First-principles data

- rhombohedral Li1 Mo1 O2 in R-3m: r²SCAN+U total magnetic moment per atom 0.0 Bohr magnetons per atom
- trigonal Ge2 Nb9 Sb1 in P-3c1: r2SCAN total magnetic moment per atom 0.0 Bohr magnetons per atom
- rhombohedral Mn1 O6 Pb2 U1 in R3: r²SCAN+U total magnetic moment per atom 0.5 Bohr magnetons per atom
- hexagonal S2 Sn1 Ta1 in P-6m2: r2SCAN total magnetic moment per atom 0.0 Bohr magnetons per atom
- CuCl2 in Pbca: r2SCAN (remark: the magnetic order is undecided) total magnetic moment per atom 0.0 Bohr magnetons per atom
- orthorhombic Li1 Na1 S2 Sn1 in Cmc21: rev-vdW-DF2 total magnetic moment per atom 0.0 Bohr magnetons per atom
- rhombohedral Ca1 Ni1 O2 in R-3m: r2SCAN total magnetic moment per atom 0.0 Bohr magnetons per atom
- La3WO7 in P21/m: r²SCAN+U total magnetic moment per atom 0.0 Bohr magnetons per atom